transition-state theory on HSE06-D3(BJ)//r²SCAN+rVV10 run on amorphous HfO₂ with 6.7×10¹⁴ OH/cm², reaction O-H* + HfCpCl3 → O-HfCl3* + CpH (HfCpCl3 = trichloro(cyclopentadienyl)hafnium) at a full inhibitor layer of bis(dimethylamino)dimethylsilane (bound by SiMe2(NMe2)2 + H* → SiC4H12N* + C2H7N; 1.7 per nm²), less one molecule per cell,, 10 Pa gas pressure, 1.19 nm² cell (remark: not checked against measurements; a higher saddle may lie on the way; an unconfirmed saddle; includes a rearrangement of the surface; one patch of a glass that a learned potential made; other bonds change too; with estimated vibrations) finished: lg(r_net / s⁻¹) per site, competing pathways excluded, T = 150 °C = 4.1, lg(r_net / s⁻¹) per site, competing pathways excluded, T = 250 °C = 4.1, lg(r_net / s⁻¹) per site, competing pathways excluded, T = 350 °C = 4.0
transition-state theory on optB88-vdW//r²SCAN+rVV10 run on amorphous SiO₂ with 4.1×10¹⁴ OH/cm², reaction [C4H9O3P]H* + Hf(NMe2)4 → [C4H9O3P]Hf(NMe2)3* + HNMe2 (Hf(NMe2)4 = tetrakis(dimethylamido)hafnium) at a full inhibitor layer of butylphosphonic acid (bound by BuPO3H2 + OH* → PC4H10O3* + H2O; 3.4 per nm²), 10 Pa gas pressure, 1.45 nm² cell (remark: not checked against measurements; a chelated product may be lower; from a constrained structure, not a true saddle; one patch of a glass that a learned potential made; the slab has a lower form; the top may be a constrained point on the way into the layer; with estimated vibrations) finished: lg(r_net / s⁻¹) per site, competing pathways excluded, T = 150 °C = 2.7, lg(r_net / s⁻¹) per site, competing pathways excluded, T = 250 °C = 1.2, lg(r_net / s⁻¹) per site, competing pathways excluded, T = 350 °C = 0.2
transition-state theory on ωB97M-V//r²SCAN+rVV10 run on NH₂/NH-terminated amorphous Si₃N₄ (4.3 NH₂/nm², 4.3 NH/nm²), reaction [C2H3O2]* + Hf(MeCp)2Me(OMe) → Me* + [C2H3O2]Hf(MeCp)2(OMe) (Hf(MeCp)2Me(OMe) = methoxo(methyl)bis(methylcyclopentadienyl)hafnium) at a full inhibitor layer of acetic acid (bound by AcOH + NH2* → C2H3O2* + NH3; 4.3 per nm²), 10 Pa gas pressure, 1.16 nm² cell (remark: not checked against measurements; an unconfirmed saddle; its edge-sharing tetrahedra may be unusually reactive; one patch of a glass that a learned potential made; the separated products may be too high; the slab has a lower form; with estimated vibrations) finished: lg(r_net / s⁻¹) per site, competing pathways excluded, T = 150 °C = -26.8, lg(r_net / s⁻¹) per site, competing pathways excluded, T = 250 °C = -22.6, lg(r_net / s⁻¹) per site, competing pathways excluded, T = 350 °C = -19.8
transition-state theory on HSE06-D3(BJ)//r²SCAN+rVV10 run on amorphous Al₂O₃ with 7.2×10¹⁴ OH/cm², reaction O-H* + AlMe2(OiPr) → O-AlMe(OiPr)* + CH4 (AlMe2(OiPr) = isopropoxodimethylaluminium) at a full inhibitor layer of aniline (bound by aniline + OH* → C6H6N* + H2O; 4.5 per nm²), 10 Pa gas pressure, 1.11 nm² cell (remark: not checked against measurements; one patch of a glass that a learned potential made; the slab has a lower form; with estimated vibrations) finished: lg(r_net / s⁻¹) per site, competing pathways excluded, T = 150 °C = -14.2, lg(r_net / s⁻¹) per site, competing pathways excluded, T = 250 °C = -12.5, lg(r_net / s⁻¹) per site, competing pathways excluded, T = 350 °C = -11.3
transition-state theory on optB88-vdW//r²SCAN+rVV10 run on bare Ru(0001), reaction AlMe3 → AlMe2* + Me* (AlMe3 = trimethylaluminium) at a full inhibitor layer of bis(dimethylamino)dimethylsilane (bound by SiMe2(NMe2)2 → SiC6H17N2* + ½ H2; 1.9 per nm²), less one molecule per cell,, 1.57 nm² cell, gas at 10 Pa (remark: not checked against measurements; an unconfirmed saddle; the product can fall back, so it assumes a further step that takes 1 s; with estimated vibrations) finished: lg(r_net / s⁻¹) per site, competing pathways excluded, T = 150 °C = 4.0, lg(r_net / s⁻¹) per site, competing pathways excluded, T = 250 °C = 3.3, lg(r_net / s⁻¹) per site, competing pathways excluded, T = 350 °C = 1.9
transition-state theory on optB88-vdW//r²SCAN+rVV10 run on W(110) (clean surface), reaction Mo(CO)6 → Mo(CO)5* + CO* at a full inhibitor layer of iodoethane (bound by EtI → C2H4* + I* + ½ H2; 2.7 per nm²), less one molecule per cell,, 10 Pa gas pressure, 1.48 nm² cell (remark: not checked against measurements; an upper limit; other bonds change too; the inhibitors move aside, over an unknown barrier; the reference layer relaxed to a lower form; with estimated vibrations) finished: lg(r_net / s⁻¹) per site, competing pathways excluded, T = 150 °C = 4.2, lg(r_net / s⁻¹) per site, competing pathways excluded, T = 250 °C = 4.2, lg(r_net / s⁻¹) per site, competing pathways excluded, T = 350 °C = 4.1
transition-state theory on r²SCAN+rVV10 run on Mo(110) (clean surface), reaction CF3C2H4SH → C3H4F3S* + H* (by C-H scission), 10 Pa gas pressure, 1.12 nm² cell (remark: this method missed its lab check on sticking probabilities; assumes that the H is carried off; with estimated vibrations) finished: lg(r_net / s⁻¹) per site, competing pathways excluded, T = 150 °C = 4.3, lg(r_net / s⁻¹) per site, competing pathways excluded, T = 250 °C = 4.3, lg(r_net / s⁻¹) per site, competing pathways excluded, T = 350 °C = 4.3, lg(r_net / s⁻¹) per site, competing pathways excluded, T = 450 °C = 4.2